formula & symmetry & functional & result \\
\hline
Ce3NbP5 & P63/mcm & PBE & computed band-gap energy 0.00 eV \\
Rb3Cu3Bi2 & No. 166 & r²SCAN+rVV10 & mass per unit volume 5.74 g/cm3; cohesive energy (E_coh) 2.63 eV per atom \\
AgMo2O6 & No. 123 & r²SCAN & mass per unit volume 5.81 g/cm3; ΔE vs. competing phases 82 meV per atom; cohesive energy (E_coh) 5.22 eV per atom; DOS at EF 0.17 per eV per atom \\
CrMn3P4 & No. 6 & r²SCAN & computed band-gap energy 0.00 eV \\
NiTiS2 & No. 156 & PBEsol & magnetic moment 0.00 μ_B/atom \\
Ta3N4 & No. 11 & PBE & enthalpy of formation -1.11 eV per atom \\
PBr3 & Pnma & PBE+D3 & magnetic moment 0.00 μ_B/atom \\
ordered Cs0.2Rb0.8Br & No. 12 & r²SCAN+rVV10 & enthalpy of formation -1.94 eV per atom \\
Ti2WOs3Si3 & Ima2 & PBE & mass per unit volume 12.00 g/cm3; ΔE vs. competing phases 51 meV per atom; cohesive energy (E_coh) 6.98 eV per atom; DOS at EF 0.50 per eV per atom \\
K3Ag3As2 & R-3m & HSE06 & computed band-gap energy 1.71 eV \\
CdSi4P4Cl2 & No. 164 & r²SCAN & enthalpy of formation -0.48 eV per atom \\
Cs2Ca2TeO6 & No. 12 & r²SCAN & mass per unit volume 4.61 g/cm3; ΔE vs. competing phases 29 meV per atom; cohesive energy (E_coh) 4.41 eV per atom \\